Calculated properties

Compound, Space group, Method, Atomic volume [Å³ per atom]
Fe2OsCl8, P1, r2SCAN+U+rVV10, 23.0
Ba2Cd2As2O, P63/mmc, r2SCAN+rVV10, 25.5
Y2Rh6C, Fm-3m, DFT-r2SCAN, 15.0
C19H18O, Cc, r2SCAN+rVV10, 9.1